DFT results

Within PET-OMAD-S (machine-learned potential), Ga₃Al₂BAs₆ (space group P3m1) (-0.8% (0001) biaxial strain) is found to have an energy relative to the unstrained structure of 1.353 meV/atom and a mean in-plane stress σ∥ (positive = tensile) of -1.292 GPa.

Cd₃Zn₃S₂Te₄ (space group P3m1) (shear strain of +3.38% between the [1-100] and [0001] directions) was studied in r2SCAN meta-GGA, where its energy relative to the unstrained structure equals 1.523 meV/atom and its tangential stress equals 0.506 GPa.

BaCaIn₂Al₂Te₈ (space group P422) (-3% (001) biaxial strain) was studied in GGA-PBEsol, where its energy relative to the unstrained structure equals 10.78 meV/atom and its mean in-plane stress σ∥ (positive = tensile) equals -1.807 GPa.

PbSn₄SeTe₄ (space group I4mm) (+1% (100) biaxial strain) was studied in GGA-PBEsol, where its energy relative to the unstrained structure equals 1.575 meV/atom and its mean in-plane stress σ∥ (positive = tensile) equals 0.769 GPa.

zinc-blende BP (+1% axial strain in the [110] direction) was studied in PET-MAD-S 1.6 (machine-learned potential), where its energy relative to the unstrained structure equals 1.388 meV/atom and its tension-positive uniaxial stress equals 3.697 GPa.

CdTe (+1% axial strain in the [001] direction) was studied in PBEsol+D3(BJ), where its energy relative to the unstrained structure equals 0.132 meV/atom and its tension-positive uniaxial stress equals 0.228 GPa.

W2ZnO4 (space group Fd-3m) (-2.25% biaxial strain in the (111) plane, other dimensions held) was studied in PET-MAD-S 1.6 (machine-learned potential), where its energy relative to the unstrained structure equals 16.48 meV/atom and its mean in-plane stress σ∥ (positive = tensile) equals -11.06 GPa.

Within r2SCAN meta-GGA, Ta₂O₅ (space group Pmmn) (-2% (001) biaxial strain) is found to have an energy relative to the unstrained structure of 17.30 meV/atom and a mean in-plane stress σ∥ (positive = tensile) of -9.937 GPa.

ZnO (biaxially strained by -3% in the (10-10) plane, cell otherwise fixed) was studied in GGA-PBEsol, where its energy relative to the unstrained structure equals 22.20 meV/atom and its mean in-plane stress σ∥ (positive = tensile) equals -10.65 GPa.

Within MACE-MPA-0+D3(BJ) (machine-learned potential), LaPtI (space group P-3m1) (biaxially strained by +2.25% in the (0001) plane, cell otherwise fixed) is found to have an energy relative to the unstrained structure of 7.726 meV/atom and a mean in-plane stress σ∥ (positive = tensile) of 1.653 GPa.

Mg3ZnO4 (space group Pmmm) (-1% uniaxial strain along [010]) was studied in r2SCAN meta-GGA, where its energy relative to the unstrained structure equals 0.779 meV/atom and its tension-positive uniaxial stress equals -2.547 GPa.

Within SevenNet-l3i5 (machine-learned potential), kesterite Cu₂ZnGeTe₄ (-2% axial strain in the [100] direction) is found to have an energy relative to the unstrained structure of 1.044 meV/atom and a tension-positive uniaxial stress of -0.586 GPa.

Within r2SCAN meta-GGA, Ba₂Sn₃O₈ (space group C2/m) (+1.5% (001) biaxial strain) is found to have an energy relative to the unstrained structure of 2.910 meV/atom and a mean in-plane stress σ∥ (positive = tensile) of 1.887 GPa.

L12 TiPd₃ (space group Pm-3m) (-1.5% axial strain in the [111] direction) was studied in MEAM (force field), where its energy relative to the unstrained structure equals 2.105 meV/atom and its tension-positive uniaxial stress equals -3.015 GPa.

Within r2SCAN meta-GGA, cubic CdSe (space group F-43m) (-0.8% axial strain in the [111] direction) is found to have an energy relative to the unstrained structure of 0.401 meV/atom and a tension-positive uniaxial stress of -0.466 GPa.

SrPtTeO₆ (space group P312) (-3% (0001) biaxial strain) was studied in MACE-MPA-0 (machine-learned potential), where its energy relative to the unstrained structure equals 20.34 meV/atom and its mean in-plane stress σ∥ (positive = tensile) equals -7.620 GPa.

GaN (shear strain of +4.5% between the [11-20] and [1-100] directions) was studied in GGA-PBEsol, where its energy relative to the unstrained structure equals 7.764 meV/atom and its tangential stress equals 4.859 GPa.

In₄N₃As (space group P3m1) (-3.6% axial strain in the [0001] direction) was studied in r2SCAN+D3(BJ) (remark: doubtful), where its energy relative to the unstrained structure equals 10.59 meV/atom.

Within GGA-PBEsol, AgAlSe2 (space group P-4m2) (+1.2% biaxial strain in the (001) plane) is found to have an energy relative to the unstrained structure of 0.995 meV/atom and a mean in-plane stress σ∥ (positive = tensile) of 0.682 GPa.

Within r2SCAN meta-GGA, CsCaP (space group P4/nmm) (+1% (001) biaxial strain) is found to have an energy relative to the unstrained structure of 0.993 meV/atom and a mean in-plane stress σ∥ (positive = tensile) of 0.452 GPa.

rhombohedral KNbO3 (space group R3m) (+2% biaxial strain in the (11-20) plane, other dimensions held) was studied in PET-OMat-S (machine-learned potential), where its energy relative to the unstrained structure equals 6.985 meV/atom and its mean in-plane stress σ∥ (positive = tensile) equals 3.814 GPa.

Within r2SCAN meta-GGA, Zn2HfO4 (space group C2/m) (+1% biaxial strain in the (010) plane) is found to have an energy relative to the unstrained structure of 1.910 meV/atom and a mean in-plane stress σ∥ (positive = tensile) of 2.425 GPa.

Within r2SCAN meta-GGA, Li₂CdSiSe₂STe (space group Cm) (+1.6% (001) biaxial strain) is found to have an energy relative to the unstrained structure of 2.163 meV/atom and a mean in-plane stress σ∥ (positive = tensile) of 0.868 GPa.

CsAlS₂ (space group C2/c) (+2.4% axial strain in the [010] direction) was studied in GGA-PBEsol, where its energy relative to the unstrained structure equals 0.954 meV/atom and its tension-positive uniaxial stress equals 0.416 GPa.